PBEsol, Reuss's bound at 300 K predicts that WO2 [P2_1, #4] has a Reuss-averaged bulk modulus at 300 K (PBEsol) of 234 GPa. PBEsol, Reuss's bound at 300 K predicts that CaMgU2O8 [C2/m] has a Reuss-averaged bulk modulus at 300 K (PBEsol) of 102 GPa. PBEsol, Reuss's bound at 300 K gives Li6Mg4O7 [R-3m] a Reuss-averaged bulk modulus at 300 K (PBEsol) of 104 GPa. PBEsol, Reuss's bound at 300 K predicts that Lu3PS3 [Pm-3m, #221] has a Reuss-averaged bulk modulus at 300 K (PBEsol) of 83.3 GPa. PBEsol, Reuss's bound at 300 K gives CsRbGeF6 [P3m1] a Reuss-averaged bulk modulus at 300 K (PBEsol) of 8.8 GPa. PBEsol, Reuss's bound at 300 K gives U4ZrC3 [R-3m, #166] a Reuss-averaged bulk modulus at 300 K (PBEsol) of 234.7 GPa. PBEsol, Reuss's bound at 300 K gives PbLu2Se4 [Cmc21] a Reuss-averaged bulk modulus at 300 K (PBEsol) of 51.6 GPa. PBEsol, Reuss's bound at 300 K predicts that BaIn2O4 [P2_1/m, #11] has a Reuss-averaged bulk modulus at 300 K (PBEsol) of 96 GPa. PBEsol, Reuss's bound at 300 K predicts that NaLi2As [Fm-3m, #225] has a Reuss-averaged bulk modulus at 300 K (PBEsol) of 31.4 GPa. PBEsol, Reuss's bound at 300 K predicts that BiMg2AlO6 [R3, #146] has a Reuss-averaged bulk modulus at 300 K (PBEsol) of 153.9 GPa. PBEsol, Reuss's bound at 300 K predicts that Mg2NCl [R-3m, #166] has a Reuss-averaged bulk modulus at 300 K (PBEsol) of 78.9 GPa. PBEsol, Reuss's bound at 300 K gives CaYO2(NO2) [Cmm2] a Reuss-averaged bulk modulus at 300 K (PBEsol) of 58.1 GPa.